Simulation summary

RP Ca4Ti3O10, (001) epilayer, biaxial strain 0%, SG P21/c, ideal R-P axes, a ≤ b
functional: PBEsol on r²SCAN+rVV10 geometries
remark: not checked against measurements; the Ruddlesden-Popper cell can't hold tilts that may lower it
a-axis Born effective charge averaged over the Ca atoms: 2.39 e
mean calcium dynamical effective charge along the b axis: 2.39 e
mean cc component of the Born effective charge tensor of Ca: 2.59 e
a-axis Born effective charge averaged over the Ti atoms: 6.84 e
mean titanium dynamical effective charge along the b axis: 6.84 e
mean cc component of the Born effective charge tensor of Ti: 6.09 e